First-principles data

compound  system  method  remark  result
bare W(110) surface  reaction [C2H5S]* + HfCl4 → Cl* + [C2H5S]HfCl3 at a full inhibitor layer of ethanethiol (bound by EtSH → C2H5S* + ½ H2; 6.1 per nm²), 1.48 nm² surface unit cell  r2SCAN+rVV10  not checked against measurements; from a constrained structure, not a true saddle; the top may be a constrained point on the way into the layer  transition-state energy relative to the separated reactants 1.37 eV
model native oxide of Cu: Cu2O(100), bridging OH coverage 5.6 per nm²  reaction Ru(tmm)(CO)3 → Ru(tmm)(CO)2* + CO (Ru(tmm)(CO)3 = tricarbonyl(trimethylenemethane)ruthenium) at a full inhibitor layer of acetylacetone (enol) (bound by Hacac + OH* → C5H7O2* + H2O; 2.8 per nm²), 1.43 nm² surface unit cell  rev-vdW-DF2//r2SCAN+rVV10  not checked against measurements; a higher saddle may lie on the way; from a constrained structure, not a true saddle; the constraint may raise the top  transition-state energy relative to the separated reactants 2.97 eV; activation energy from the adsorbed state 3.32 eV; ΔE‡ shift of the TS level by the inhibitor (inhibited − uninhibited, best site on each) 2.05 eV